First-principles data

Within rev-vdW-DF2, a monolayer of PtS2 atop a polar Ga2Te3 monolayer isostructural with α-In2Se3 (2×2 on √3×√3R30° cells, polar layer strained, change on switching the dipole from away from PtS2 to toward it) (remark: not checked against measurements; rough, as the gap is nearly or fully closed; sensitive to the choice of valence shells) is found to have an area-normalized energy change of 1.02 meV/Å².

monolayer H-MoTe2 on a polar monolayer of CuBiP2S6 (√3×√3 on 1×1 cells, rotated by 30°, the polar layer strained to fit, as the polar layer's dipole switches from away from H-MoTe2 to toward it) was studied in optB86b-vdW (remark: not checked against measurements; sensitive to the choice of valence shells), where its area-normalized energy change equals -0.92 meV/Å².

a monolayer of ZrS2 atop a polar In2Te3 monolayer isostructural with α-In2Se3 (2×2 on √3×√3R30° cells, polar layer strained, change on switching the dipole from away from ZrS2 to toward it) was studied in r²SCAN+rVV10 (remark: not checked against measurements; rough, as the gap is nearly or fully closed), where its area-normalized energy change equals -0.10 meV/Å², its change in the vacuum-to-vacuum electrostatic potential difference, Δ(φ_above − φ_below) equals 1.519 V, its change in valence band offset (ZrS2 VBM minus polar-layer VBM) equals -0.508 eV, its conduction-band offset shift Δ[Ec(ZrS2) − Ec(polar layer)] equals -0.528 eV and its change in the site-averaged electrostatic potential difference (ZrS2 minus polar layer) equals 0.519 V.